Calculated properties

MgTiAuAg (space group #216), substitutional Ni on the Ag site, 1 in 8; DFT (PBEsol); near-Fermi-level density of states (DOS, window half-width ≈ 0.4 eV) 0.637 states/eV per atom
gupeiite (triiron silicide), substitutional Ti on the Si site, 1 in 8; r2SCAN+rVV10 (remark: doubtful); near-Fermi-level density of states (DOS, window half-width ≈ 0.4 eV) 0.741 states/eV per atom; DOS spin polarization near EF -40.32 %; total spin moment per cell 51.86 μ_B; highest spin moment of any atom 2.719 μ_B
Au3InGaSn (space group P21/m); DFT (PBEsol); near-Fermi-level density of states (DOS, window half-width ≈ 0.4 eV) 0.331 states/eV per atom
CoCuO3 (space group R-3), neutral Co vacancy, 40-atom cell; r2SCAN meta-GGA; near-Fermi-level density of states (DOS, window half-width ≈ 0.4 eV) 0.368 states/eV per atom; DOS spin polarization near EF -37.98 %; highest spin moment of any atom 0.854 μ_B
InGa2N2As (space group #156); r2SCAN meta-GGA; near-Fermi-level density of states (DOS, window half-width ≈ 0.4 eV) 0.074 states/eV per atom
diplatinum silicide (space group #157), substitutional Rh on the Pt site (11-fold site), 1 in 18; r2SCAN meta-GGA; near-Fermi-level density of states (DOS, window half-width ≈ 0.4 eV) 0.233 states/eV per atom
rock-salt hafnium monocarbide (space group #225), substitutional Pd on the Hf site, 1 in 16; DFT (PBEsol); near-Fermi-level density of states (DOS, window half-width ≈ 0.4 eV) 0.164 states/eV per atom
VMoMn2Co12 (space group #44); r2SCAN meta-GGA (remark: doubtful: two programs disagree under PBEsol); near-Fermi-level density of states (DOS, window half-width ≈ 0.4 eV) 1.057 states/eV per atom; DOS spin polarization near EF -45.84 %; highest spin moment of any atom 3.403 μ_B
TaNi6Ga (space group P4/mmm); DFT (PBEsol); near-Fermi-level density of states (DOS, window half-width ≈ 0.4 eV) 0.406 states/eV per atom
LaCo2 (space group #191), substitutional Ce on the La site, 1 in 8; DFT (PBEsol) (remark: doubtful); near-Fermi-level density of states (DOS, window half-width ≈ 0.4 eV) 1.312 states/eV per atom; DOS spin polarization near EF -48.86 %; total spin moment per cell 9.025 μ_B; highest spin moment of any atom 0.717 μ_B
Hf3CP (space group #63), substitutional B on the C site, 1 in 6; DFT (PBEsol); near-Fermi-level density of states (DOS, window half-width ≈ 0.4 eV) 0.402 states/eV per atom
Sc3Co2In4 (space group P-6), neutral Co-on-Sc antisite, 27-atom cell; r2SCAN meta-GGA; near-Fermi-level density of states (DOS, window half-width ≈ 0.4 eV) 0.550 states/eV per atom; DOS spin polarization near EF -17.34 %; total spin moment per cell 4.944 μ_B; highest spin moment of any atom 1.932 μ_B
HfTiCrSi2 (space group #65); DFT (PBEsol); near-Fermi-level density of states (DOS, window half-width ≈ 0.4 eV) 0.586 states/eV per atom; Hill shear modulus 86.22 GPa; E_Hill 222.1 GPa; maximum phonon frequency at Γ (simulation cell) 508.0 1/cm; ν (Hill average) 0.288; polycrystalline P-wave velocity 6.204 km/s
Sc4GaC2Bi (space group #187), neutral Sc vacancy (site 1 of 2), 32-atom cell; HSE12s; near-Fermi-level density of states (DOS, window half-width ≈ 0.4 eV) 0.338 states/eV per atom
manganese metal (space group #217), substitutional Zn atom (site 3 of 4), 1 in 29; DFT (PBEsol) (remark: doubtful); near-Fermi-level density of states (DOS, window half-width ≈ 0.4 eV) 1.270 states/eV per atom; DOS spin polarization near EF 5.82 %
MgV2O4 (space group #141), substitutional Cd on the vanadium site, 1 in 8; r2SCAN meta-GGA; near-Fermi-level density of states (DOS, window half-width ≈ 0.4 eV) 0.353 states/eV per atom; DOS spin polarization near EF 6.87 %; highest spin moment of any atom 1.585 μ_B